Simulation summary

crystal; system; functional; remark; C_Q (e²qQ/h) of ¹⁷O [MHz]; electric-field-gradient (EFG) asymmetry η
am-InGaZnO₄; "O atom (bonded to 3 Ga; 3.78 Å from the defect) at interstitial H (charge -1; as H on metal; nearest metals In at 2.1 Å, In at 2.1 Å, Zn at 2.7 Å, Ga at 2.7 Å and In at 2.7 Å)"; DFT (r2SCAN); "such values missed their lab check; a learned potential made the glass; usually not the lowest form at this charge"; 5.26; 0.33